Computed values

HSE06 predicts that the (100) surface of BaAuSn3 (space group I4mm) (10.0 Å film) (remark: doubtful: it includes the strain energy of another functional's geometry) has a surface energy per unit area of 0.48 J m-2.
HSE06 gives Bi₄MgRh₂(101̄1) (space group R3̄m) (3.9 Å thick) (remark: doubtful: it includes the strain energy of another functional's geometry) a surface energy per unit area of 0.56 J m-2.
optB88-vdW predicts that MoNiTi₂(110) (space group P4/mmm) (4.4 Å thick) (remark: doubtful: it includes the strain energy of another functional's geometry) has a surface energy per unit area of 2.32 J m-2.
PBEsol gives As₅HfLa₄(100) (space group I4) (4.7 Å thick) a surface energy per unit area of 1.13 J m-2.
PBEsol+D3(BJ) predicts that bismuth phosphate(100) (space group Cmcm) (3.5 Å thick) (remark: doubtful: it includes the strain energy of another functional's geometry) has a surface energy per unit area of 0.64 J m-2.
r2SCAN gives Fe₅Si(101̄0) (space group P3̄m1) (10.2 Å thick) (remark: doubtful: it includes the strain energy of another functional's geometry) a surface energy per unit area of 2.52 J m-2.
r2SCAN predicts that the (10-10) surface of Y2ZrIr3 (space group P63/mmc) (14.6 Å film) has a surface energy per unit area of 1.85 J m-2.
PBEsol predicts that Cu₄La₃O₂P₄(101) (space group I4/mmm) (7.9 Å thick) has a surface energy per unit area of 1.12 J m-2.
r2SCAN predicts that magnesium germanide(101̄0) (space group P6̄2m) (6.2 Å thick) has a surface energy per unit area of 0.94 J m-2.
PET-OMat-S+D3(BJ) (machine-learned potential) gives the (010) surface of BeHgZnTe3 (space group Imm2) (8.5 Å film) a surface energy per unit area of 0.40 J m-2.
r2SCAN predicts that the (100) surface of LaPt3Sb (space group I4mm) (6.2 Å film) has a surface energy per unit area of 1.06 J m-2.
PBEsol predicts that B2 CuGd(110) (7.3 Å thick) has a surface energy per unit area of 1.14 J m-2.